Computed values

compound & space group & case & functional & result & experiment \\
\hline
C$_{14}$H$_{30}$Cl$_2$N$_4$O$_8$ & P1, No. 1 & - & M05-2X & computed minimum direct band gap 8.851 eV & - \\
tetragonal barium molybdate(VI) & - & - & B3PW91 & computed minimum direct band gap 6.009 eV & optical gap = 4.3 eV (scheelite, powder, solid-state synthesis at 900 C, crystallite size 154 nm, UV-Vis absorption) \\
ordered Mg$_{0.5}$Zn$_{0.5}$GaAlO$_4$ & Imm2, No. 44 & - & GW (G0W0 from r2SCAN) & computed minimum direct band gap 6.147 eV; median ħω of optical transitions 14.11 eV & - \\
Sr2SiCN4 & C2/m & -2.4% biaxial strain in the (001) plane & HSE06@PBE & computed minimum direct band gap 2.564 eV & - \\
Hf$_2$NbVO$_8$F$_2$ & Cm, No. 8 & at a pressure of 4 GPa & r²SCAN & computed minimum direct band gap 3.521 eV & - \\
CdBe$_4$S$_3$Te$_2$ & Imm2, No. 44 & - & HSE & computed minimum direct band gap 2.099 eV & - \\
Ca$_4$Ti$_3$O$_{10}$ & I4/mmm, No. 139 & - & TPSSh & computed minimum direct band gap 3.293 eV & - \\
BaPb$_2$Te$_3$ & P$\bar{3}$m1, No. 164 & - & DD-r2SCANH & computed minimum direct band gap 1.845 eV; median ħω of optical transitions 3.455 eV & - \\